ScAuIn (P6̄2m), neutral Sc vacancy (V_Sc), 27-atom cell, from the pure elements by SevenNet-l3i5 (machine-learned potential) -> defect formation energy 1.87 eV
Fe4Co (P-3m1) by PBEsol -> near-Fermi-level density of states (DOS, window half-width ≈ 0.2 eV) 1.336 states/eV per atom
InGa2Te3 (Cm), sheet, 1 layer by r2SCAN+D3(BJ) -> average electron effective mass 0.33 m₀
La₃HfBi₅ (P6₃/mcm), Y substituting for La (Y_La), 1 in 12 by HSE06 -> near-Fermi-level density of states (DOS, window half-width ≈ 0.4 eV) 0.244 states/eV per atom